Computed values

compound	space group	functional	result	experiment
double perovskite Ba2LuTaO6	-	DFT-PBE	average volume per atom 15.1 Å^3/atom	-
cubic TiMo2Al	Fm-3m	DFT-r2SCAN	formation energy 0.03 eV atom⁻¹	-
tetragonal BaMg2O3	I4/mmm	DFT-r2SCAN	formation energy -2.83 eV atom⁻¹	-
trigonal CoF2	P-3m1	DFT-r2SCAN	theoretical density 4.67 g/cc; energy above the lowest-energy combination of other phases 50 meV per atom; cohesive energy E_c 4.36 eV atom⁻¹	CoF2 (P42/mnm): density = 4.46 g/cm³ (298 K), cohesive energy = 4.37 eV per atom (heats of formation)
monoclinic CuHg2AsSe4	Cm	r²SCAN+rVV10	formation energy -0.14 eV atom⁻¹	-
tetragonal LaPtSi3	I4mm	DFT-PBE	computed band gap E_g 0.00 eV	-
rhombohedral YHfN2	R-3m	DFT-r2SCAN	formation energy -1.98 eV atom⁻¹	-
monoclinic LaMn3Cr4O12	C2/c	r²SCAN+U	net magnetization 1.20 Bohr magnetons per atom	-
tetragonal BaLa2FeS5	I4/mcm	DFT-r2SCAN	theoretical density 4.83 g/cc; energy above the lowest-energy combination of other phases -1 meV per atom; cohesive energy E_c 5.35 eV atom⁻¹	-
orthorhombic KMnF3	Cmcm	r²SCAN+U	net magnetization 0.00 Bohr magnetons per atom	-
La2CoMnO6	R-3	r²SCAN+U fit to orders, mean field	mean-field T_C from exchange constants fitted to the energies of magnetic configurations 355 K	-
cubic Ti3Te	Pm-3n	DFT-r2SCAN	average volume per atom 17.5 Å^3/atom	-